Within PBEsol, GaIn2Y2N5 (space group R-3m) ((10-10) biaxial strain, ε = -0.75%) is found to have a lowest optical-branch frequency at the BZ center (negative for an imaginary mode) of 55.56 1/cm.
SrSiTeO6 (space group P-6c2) was studied in r2SCAN (remark: without LO-TO splitting), where its highest optical phonon frequency at Γ equals 822 1/cm.
Within HSE06, Sr3AsSb (space group Pmmn) is found to have a calculated bandgap of 1.4 eV.
AuCaAs (space group P-6m2) (+3% uniaxial strain parallel to [1-100]) was studied in r2SCAN, where its lattice parameter along the a axis equals 4.441 angstrom, its cell parameter along the c axis equals 4.135 angstrom, its mass per unit volume equals 7.519 g/cm3, its nearest-neighbor distance averaged over all atoms equals 2.758 angstrom, its minimum first-shell distance around Au equals 2.526 angstrom and its longest Au–neighbour distance in the first coordination sphere equals 2.539 angstrom.
Cd3Ca2SrO6 (space group C2/m) was studied in r²SCAN+rVV10, where its CBM effective mass equals 0.30 m0.
ZnCd6S7 (space group R3m) was studied in PET-MAD-S 1.6 (machine-learned potential), where its ΔEf equals -0.8 eV/atom.
SnSrTe2 (space group R-3m) was studied in HSEsol, where its calculated direct band gap equals 1.586 eV.
Within vdW-DF3-opt1, Ni2SrSi2N (space group Fmmm) is found to have a volume per atom of 14 Å³/atom.
Zr3SSe5 (space group P31m) was studied in r²SCAN+D3(BJ), where its ΔEf equals -1.6 eV/atom.
ZrSHCl (space group R3m) was studied in rVV10, where its calculated direct band gap equals 2.162 eV.
Within SOGGA, Cd7S4Se3 (space group Imm2) is found to have a harmonic average of the effective mass of holes over crystal directions of 0.218 m0.
Within HSE06, Ru4AlTa (space group F-43m) is found to have a calculated bandgap of 0.0 eV.
Within r2SCAN, SrCaCd (space group P4/nmm) is found to have a volume per atom of 38 Å³/atom.
InLiF4 (space group Cmmm) was studied in HSE06, where its calculated direct band gap equals 6.865 eV.
Zr2Zn2GaSn (space group P-6m2) was studied in PET-OMAD-S (machine-learned potential), where its volume per atom equals 18 Å³/atom.
IrKS2 (space group R-3m) was studied in SCAN, where its calculated bandgap equals 0.0 eV.